| compound | case | functional | remark | result |
|---|---|---|---|---|
| a-InGaZnO (In:Ga:Zn = 1:4:1) | O atom (bonded to 1 In and 2 Ga; to 1 In and 1 Ga without the defect; 2.62 Å from the defect) at interstitial H (charge -1; as H on metal; nearest metals Ga at 1.6 Å, Ga at 2.5 Å, In at 2.7 Å, Ga at 2.9 Å and Ga at 3.4 Å) | r²SCAN | such values missed their lab check; a learned potential made the glass; usually not the lowest form at this charge | quadrupole coupling C_Q of ¹⁷O 4.31 MHz; field-gradient asymmetry η 0.17 |
| amorphous In-Zn-O with In:Zn = 1:3 | O atom (bonded to 4 Zn; 3.63 Å from the defect) at interstitial H (charge -1; as a hydroxyl; nearest metals Zn at 2.4 Å, Zn at 2.4 Å, In at 2.5 Å, In at 2.6 Å and Zn at 3.4 Å) | HSE06 on r2SCAN geometries | such values missed their lab check; a learned potential made the glass; it may ionize in a larger cell; metals trap two of the electrons, and in HSE06 such forms are almost never as stable as charge +1 | quadrupole coupling C_Q of ¹⁷O -1.10 MHz |
| a-InGaZnO (In:Ga:Zn = 2:3:1) | O atom (bonded to 3 Ga; 3.64 Å from the defect) at an O vacancy holding one H (charge -1; as H on metal; the missing O was bonded to 1 In, 2 Ga and 1 Zn; nearest metals Zn at 1.5 Å, Ga at 1.8 Å, Ga at 2.1 Å, Zn at 2.6 Å and In at 3.6 Å) | LAK on r2SCAN geometries | such values missed their lab check; a learned potential made the glass; metals trap two of the electrons, and in HSE06 such forms are almost never as stable as charge +1 | quadrupole coupling C_Q of ¹⁷O 4.76 MHz |
| a-InGaZnO (In:Ga:Zn = 1:2:1) | O atom (bonded to 1 In, 1 Ga and 1 Zn; to 2 In, 1 Ga and 1 Zn without the defect; 3.67 Å from the defect) at interstitial H (charge -1; as a hydroxyl; nearest metals In at 2.6 Å, Ga at 2.6 Å, In at 2.6 Å, Ga at 2.9 Å and Ga at 3.3 Å) | r²SCAN | such values missed their lab check; a learned potential made the glass; metals trap two of the electrons, and in HSE06 such forms are almost never as stable as charge +1; includes a lasting rearrangement of the glass; the sign means little, as η is near 1 | quadrupole coupling C_Q of ¹⁷O 3.91 MHz; field-gradient asymmetry η 0.98 |
| reduced-density amorphous InGaZnO4 (ρ = 5.53 g cm⁻³) | O atom (bonded to 1 In, 1 Ga and 2 Zn; 2.47 Å from the defect) at an O vacancy holding two H (charge 0; as two H on metals; the missing O was bonded to 4 In; nearest metals In at 2.1 Å, In at 2.3 Å, In at 2.3 Å, In at 2.5 Å and Zn at 3.5 Å) | r²SCAN | such values missed their lab check; a learned potential made the glass; the structure isn't a minimum in HSE06 | quadrupole coupling C_Q of ¹⁷O 3.31 MHz; field-gradient asymmetry η 0.64 |
| In2O3 (amorphous) | O atom (bonded to 4 In; 3.76 Å from the defect) at interstitial H (charge -1; as a hydroxyl; nearest metals In at 2.2 Å, In at 2.4 Å, In at 2.5 Å, In at 3.0 Å and In at 3.4 Å) | LAK on r2SCAN geometries | such values missed their lab check; a learned potential made the glass; it may ionize in a larger cell; metals trap two of the electrons, and in HSE06 such forms are almost never as stable as charge +1; the sign means little, as η is near 1 | quadrupole coupling C_Q of ¹⁷O 2.16 MHz |
| a-InGaZnO (In:Ga:Zn = 3:1:1) | O atom (bonded to 3 In; 2.59 Å from the defect) at an O vacancy (charge +2; the missing O was bonded to 2 In and 2 Zn; nearest metals In at 2.0 Å, Zn at 2.3 Å, Zn at 2.3 Å, In at 3.0 Å and Zn at 3.4 Å) | HSE06 on r2SCAN geometries | such values missed their lab check; a learned potential made the glass; includes a lasting rearrangement of the glass | quadrupole coupling C_Q of ¹⁷O 3.50 MHz |
| a-InGaZnO (In:Ga:Zn = 1:3:6) | O atom (bonded to 2 Ga and 1 Zn; to 1 In and 2 Ga without the defect; 3.66 Å from the defect) at interstitial H (charge -1; as a hydroxyl; nearest metals Zn at 2.4 Å, Zn at 2.4 Å, In at 2.6 Å, Zn at 2.7 Å and Zn at 2.7 Å) | HSE06 on r2SCAN geometries | such values missed their lab check; a learned potential made the glass; metals trap two of the electrons, and in HSE06 such forms are almost never as stable as charge +1 | quadrupole coupling C_Q of ¹⁷O 5.06 MHz |
| a-InGaZnO (In:Ga:Zn = 5:1:6) | O atom (bonded to 2 In and 2 Zn; 3.71 Å from the defect) at interstitial H (charge +1; as a hydroxyl; nearest metals Zn at 2.3 Å, In at 2.4 Å, In at 2.5 Å, Zn at 2.6 Å and In at 3.0 Å) | HSE06 on r2SCAN geometries | such values missed their lab check; a learned potential made the glass | quadrupole coupling C_Q of ¹⁷O 1.49 MHz |
| a-InGaZnO (In:Ga:Zn = 1:3:2) | O atom (bonded to 1 Ga and 2 Zn; 3.80 Å from the defect) at an O vacancy (charge 0; the missing O was bonded to 2 In and 1 Ga; nearest metals In at 1.6 Å, Ga at 1.9 Å, In at 2.0 Å, Ga at 3.2 Å and Ga at 3.2 Å) | r²SCAN | such values missed their lab check; a learned potential made the glass | quadrupole coupling C_Q of ¹⁷O 4.29 MHz; field-gradient asymmetry η 0.21 |
| amorphous In-Ga-O with In:Ga = 1:1 | O atom (bonded to 2 In and 1 Ga; 2.93 Å from the defect) at an O vacancy holding one H (charge -1; as H on metal; the missing O was bonded to 1 In and 2 Ga; nearest metals Ga at 1.9 Å, Ga at 2.0 Å, In at 2.2 Å, In at 3.1 Å and Ga at 3.2 Å) | HSE06 on r2SCAN geometries | such values missed their lab check; a learned potential made the glass; it may ionize in a larger cell; metals trap two of the electrons, and in HSE06 such forms are almost never as stable as charge +1; the sign means little, as η is near 1 | quadrupole coupling C_Q of ¹⁷O 6.05 MHz |
| a-InGaZnO (In:Ga:Zn = 10:1:1) | O atom (bonded to 2 In and 1 Zn; 2.80 Å from the defect) at an O vacancy holding one H (charge +1; as H on metal; the missing O was bonded to 3 In; nearest metals In at 2.1 Å, In at 2.3 Å, In at 2.4 Å, In at 2.9 Å and Zn at 3.2 Å) | HSE06 on r2SCAN geometries | such values missed their lab check; a learned potential made the glass | quadrupole coupling C_Q of ¹⁷O 4.82 MHz |
| a-InGaZnO (In:Ga:Zn = 2:2:1) | O atom (bonded to 1 Ga and 2 Zn at 1.83 to 1.91 Å), melt-quench model no. 6, without defects | LAK on r2SCAN geometries | such values missed their lab check; a learned potential made the glass | quadrupole coupling C_Q of ¹⁷O 4.62 MHz |
| a-InGaZnO (In:Ga:Zn = 1:1:2) | O atom (bonded to 1 Ga and 2 Zn; 2.71 Å from the defect) at an O vacancy holding one H (charge -1; as H on metal; the missing O was bonded to 1 In, 1 Ga and 2 Zn; nearest metals In at 1.7 Å, In at 2.1 Å, Zn at 2.2 Å, Ga at 2.7 Å and Zn at 3.2 Å) | HSE06 on r2SCAN geometries | such values missed their lab check; a learned potential made the glass; metals trap two of the electrons, and in HSE06 such forms are almost never as stable as charge +1; includes a lasting rearrangement of the glass | quadrupole coupling C_Q of ¹⁷O 5.47 MHz |
| a-InGaZnO (In:Ga:Zn = 4:1:1) | O atom (bonded to 2 In and 1 Ga at 1.85 to 2.14 Å), melt-quench model no. 2, without defects | r²SCAN | such values missed their lab check; a learned potential made the glass | quadrupole coupling C_Q of ¹⁷O 4.85 MHz; field-gradient asymmetry η 0.71 |
| a-InGaZnO (In:Ga:Zn = 4:2:3) | O atom (bonded to 2 In, 1 Ga and 1 Zn; 2.33 Å from the defect) at an O vacancy (charge +2; the missing O was bonded to 2 In, 1 Ga and 1 Zn; nearest metals Zn at 2.0 Å, In at 2.2 Å, Ga at 2.3 Å, In at 2.6 Å and Zn at 3.1 Å) | HSE06 on r2SCAN geometries | such values missed their lab check; a learned potential made the glass | quadrupole coupling C_Q of ¹⁷O -3.04 MHz |
| a-InGaZnO (In:Ga:Zn = 3:1:2) | O atom (neighbours Zn at 1.96 Å (which has 4 O), Zn at 1.97 Å (4 O), In at 2.21 Å (6 O), Zn at 2.27 Å (5 O); 2.59 Å from the defect) at interstitial H (charge -1; as H on metal; nearest metals Ga at 1.6 Å, Zn at 2.1 Å, In at 3.1 Å, Zn at 3.2 Å and In at 3.3 Å) | LAK on r2SCAN geometries | such values missed their lab check; a learned potential made the glass; usually not the lowest form at this charge; includes a lasting rearrangement of the glass | quadrupole coupling C_Q of ¹⁷O -2.62 MHz; field-gradient asymmetry η 0.83 |
| amorphous In-Ga oxide (In:Ga = 3:1) | O atom (bonded to 3 In; to 4 In without the defect; 3.43 Å from the defect) at an O vacancy (charge 0; the missing O was bonded to 1 In and 2 Ga; nearest metals Ga at 1.5 Å, In at 1.9 Å, Ga at 2.4 Å, Ga at 2.7 Å and Ga at 3.5 Å) | HSE06 on r2SCAN geometries | such values missed their lab check; a learned potential made the glass | quadrupole coupling C_Q of ¹⁷O 3.26 MHz |
| amorphous Ga-Zn oxide (Ga:Zn = 1:5) | O atom (bonded to 4 Zn; 3.60 Å from the defect) at an O vacancy holding one H (charge +1; as H on metal; the missing O was bonded to 1 Ga and 2 Zn; nearest metals Ga at 1.9 Å, Zn at 2.0 Å, Zn at 2.6 Å, Zn at 2.8 Å and Zn at 2.9 Å) | LAK on r2SCAN geometries | such values missed their lab check; a learned potential made the glass; includes a lasting rearrangement of the glass; the sign means little, as η is near 1 | quadrupole coupling C_Q of ¹⁷O 1.86 MHz |
| amorphous Ga-Zn oxide (Ga:Zn = 2:1) | O atom (of a hydroxyl; neighbours Ga at 1.85 Å (which has 4 O), Ga at 1.97 Å (4 O); H at 0.984 Å; 0.98 Å from the defect) at interstitial H (charge -1; as a hydroxyl; nearest metals Ga at 2.5 Å, Ga at 2.5 Å, Zn at 2.9 Å, Ga at 3.0 Å and Ga at 3.2 Å) | r²SCAN | such values missed their lab check; a learned potential made the glass; metals trap two of the electrons, and in HSE06 such forms are almost never as stable as charge +1; includes a lasting rearrangement of the glass | quadrupole coupling C_Q of ¹⁷O 6.90 MHz; field-gradient asymmetry η 0.75 |
| a-InGaZnO (In:Ga:Zn = 2:1:2) | O atom (bonded to 2 In and 1 Zn; 3.83 Å from the defect) at interstitial H (charge -1; as H on metal; nearest metals Zn at 1.7 Å, Zn at 1.7 Å, In at 2.7 Å, In at 3.2 Å and Zn at 3.4 Å) | HSE06 on r2SCAN geometries | such values missed their lab check; a learned potential made the glass; usually not the lowest form at this charge; the sign means little, as η is near 1 | quadrupole coupling C_Q of ¹⁷O -4.13 MHz |
| a-InGaZnO (In:Ga:Zn = 3:2:1) | O atom (bonded to 1 In and 2 Ga; 3.47 Å from the defect) at interstitial H (charge +1; as a hydroxyl; nearest metals Ga at 2.4 Å, Zn at 2.5 Å, Ga at 3.1 Å, In at 3.2 Å and Zn at 3.7 Å) | r²SCAN | such values missed their lab check; a learned potential made the glass | quadrupole coupling C_Q of ¹⁷O 6.21 MHz; field-gradient asymmetry η 0.34 |
| Ga2O3 (amorphous) | O atom (bonded to 3 Ga; 2.24 Å from the defect) at an O vacancy (charge 0; the missing O was bonded to 3 Ga; nearest metals Ga at 1.1 Å, Ga at 1.7 Å, Ga at 2.6 Å, Ga at 3.1 Å and Ga at 3.5 Å) | LAK on r2SCAN geometries | such values missed their lab check; a learned potential made the glass | quadrupole coupling C_Q of ¹⁷O 5.93 MHz |